compound; symmetry; case; experimental value; theory; calculated Eg^dir [eV]
(11-20)-oriented Cd2Zn3S2Te3 surface; R3m; 6.3 Å film; -; HISS; 2.845
Cd4ZnSe5; R3m; (11-20) surface, 6.3 Å film; -; DFT-HSE06; 2.397
(101)-oriented CdO surface; I4/mcm; 8.0 Å film; bulk CdO (rock salt, Fm-3m): smallest direct gap = 2.3 eV; DFT-HSE06; 2.004
(100)-oriented KCd2F5 surface; Immm; 5.2 Å film; -; HISS; 5.756